Q: What does HSE06 give for an O vacancy with added 2 H near the interface of Al2O3 on cation-terminated In0.5Ga0.5As(001) (0.1 Å into the In0.5Ga0.5As from interface 1, the upper cation-terminated (001) face of In0.5Ga0.5As against Al2O3) (remark: one site in one model; not checked against measurements)?
A: The binding energy (positive if bound) relative to 2 separate atoms of interstitial H 4.4 Å into the amorphous Al2O3 (Fermi level at the VBM of In0.5Ga0.5As) is -2.39 eV, the binding energy (positive if bound) relative to 2 separate atoms of interstitial H 4.4 Å into the amorphous Al2O3 (Fermi level at mid-gap of In0.5Ga0.5As) is -2.39 eV and the binding energy (positive if bound) relative to 2 separate atoms of interstitial H 4.4 Å into the amorphous Al2O3 (Fermi level at the CBM of In0.5Ga0.5As) is -2.28 eV.

Q: What does r2SCAN+rVV10 give for monolayer ZrSSe on monolayer ZrSe2, Se-Zr-S from the bottom, in the stacking halfway between AbC AcB and AbC BaC (bottom-up stacking notation, uppercase anions, strained into a commensurate 1×1 cell) (remark: not checked against measurements)?
A: The relative energy ΔE (reference: AbC AcB stacking) is 13.92 meV per unit cell, the interlayer distance between facing atomic planes is 3.253 Å and the potential step (top vacuum minus bottom vacuum) is 82.6 mV.

Q: What does HSE06 give for •C(C)_3 defect near the interface of SiO2 on diamond(111) (0.9 Å into the diamond from interface 1) (remark: one site in one model; this method missed its lab check)?
A: The isotropic C-13 HFC of the atom with the most spin, q = 0 is 223.6 MHz.

Task: estimate the transition-state theory on r2SCAN+rVV10 result for the reaction Si-N + CH3OH → Si-OCH3 + H-N of one molecule with one Si-N bond in amorphous Si28B24N54C8H10 cell representing SiBCN with 8 at.% H (one representative bond, d(Si–N) = 1.78 Å, forming ∠Si–N–Si = 111° and 122°, attacked Si bound to 4 N, leaving N to 3 Si) (remark: not checked against measurements; the glass is a bond-switching model; other bonds change too; no tunnelling or back reaction).
Answer: log₁₀ A (pre-exponential factor A in s⁻¹, with zero-point correction, 25 °C) 14.7, log₁₀ A (pre-exponential factor A in s⁻¹, with zero-point correction, 400 °C) 13.8 and log₁₀ A (pre-exponential factor A in s⁻¹, with zero-point correction, 900 °C) 13.5